First-principles data

At the r²SCAN level, KMn₂AsS (No. 62) shows a V/N of 22.2 Å^3/atom.
At the r2SCAN+U level, KBaCo₂O₅ (No. 8) shows a V/N of 15.8 Å^3/atom.